Q: What does PET-OMat-S (machine-learned potential) give for Ag6Ni2RhAu3 (Cmmm)?
A: The K0 is 116 GPa.

Q: What does PBEsol give for SrAu4In (F-43m)?
A: The K0 is 99 GPa.